## K2Na5AgSe4 (space group Cm)
PBE+D3 results
hole effective mass (harmonic mean over directions): 1.288 m0